Computed values

thermal ALD of NiAl on Al-terminated NiAl(100) from Ni(tmeda)Cl2, then AlH3(N(CH3)3), doses: 10 Pa for 2 s then 100 Pa for 10 s, with 5 s purges, tmeda: tetramethylethylenediamine
functional: a mean-field microkinetic model on RPBE//rev-vdW-DF2 (worse than guessing on published processes)
remark: this model missed its lab check; growth from the precursor alone may be false; the precursor already loosens a ligand as it lands; the model has no sink for the precursor's carbon, so any that stays limits growth; the precursor may be bound too weakly, as this method favours another spin; saturation is unsure, as dense layers rebuild the surface; unlimited, CVD-like growth from an endless supply of gas, off the film's composition; the amount may depend on the film's assumed reach; the co-reactant alone keeps depositing its own metal
net GPC (Al, 200 °C): 70000 atoms/nm²
net GPC (Ni, 200 °C): 34 atoms/nm²
net GPC (Al, 300 °C): 1e+06 atoms/nm²
net GPC (Ni, 300 °C): 37 atoms/nm²
net GPC (Al, 400 °C): 3.7e+06 atoms/nm²
net GPC (Ni, 400 °C): 33 atoms/nm²

thermal ALD of CoAl on Al/Co-terminated CoAl(110) from Co(iPr-amd)2, then Al(CH3)2Cl, then H2, doses: 10 Pa for 2 s then 100 Pa for 10 s then 100 Pa for 10 s, with 5 s purges, iPr-amd: N,N'-diisopropylacetamidinate
functional: a mean-field microkinetic model on RPBE//rev-vdW-DF2 (worse than guessing on published processes)
remark: this model missed its lab check; the precursor already loosens a ligand as it lands; the model has no sink for the precursor's carbon, so any that stays limits growth; the precursor may be bound too weakly, as this method favours another spin; no growth of CoAl; that may be false, as this functional puts deposition too far uphill
net GPC (Al, 300 °C): 0.0064 atoms/nm²
net GPC (Al, 400 °C): 0.019 atoms/nm²

thermal ALD of RuAl on Al/Ru-terminated RuAl(110) from Ru3(CO)12, then Al(CH3CH(CH2)CH3)3, doses: 10 Pa for 2 s then 100 Pa for 10 s, with 5 s purges
functional: a mean-field microkinetic model on rev-vdW-DF2 (worse than guessing on published processes)
remark: this model missed its lab check; growth from the precursor alone may be false; the model has no sink for the precursor's carbon, so any that stays limits growth; unlimited, CVD-like growth from an endless supply of gas, off the film's composition, with solid C favoured
net GPC (Al, 200 °C): 2.1 atoms/nm²
net GPC (Ru, 200 °C): 1.3 atoms/nm²
net GPC (Al, 300 °C): 18 atoms/nm²
net GPC (Ru, 300 °C): 530 atoms/nm²
net GPC (Al, 400 °C): 390 atoms/nm²
net GPC (Ru, 400 °C): 30000 atoms/nm²

thermal ALD of CuAl2 on Al/Cu-terminated θ-CuAl2(101) from Cu(hfac)(vtms), then Al(N(CH3)2)3, then H2, doses: 10 Pa for 2 s then 100 Pa for 10 s then 100 Pa for 10 s, with 5 s purges, hfac: hexafluoroacetylacetonate, vtms: vinyltrimethylsilane, SiC5H12
functional: a mean-field microkinetic model on optB88-vdW//rev-vdW-DF2 (worse than guessing on published processes)
remark: this model missed its lab check; the precursor already loosens a ligand as it lands; the model has no sink for the precursor's carbon, so any that stays limits growth; saturation is unsure, as dense layers rebuild the surface; no growth of CuAl2, with solid C favoured; that may be false, as this functional puts deposition too far uphill; the co-reactant alone keeps depositing its own metal; not yet steady
net GPC (Al, 300 °C): 0.17 atoms/nm²
net GPC (Cu, 300 °C): 0.0093 atoms/nm²